When Ag1 La1 Pb1 (P6₃mc, #186) is calculated with r²SCAN (remark: without LO-TO splitting), the top zone-centre optical mode is 134 cm⁻¹.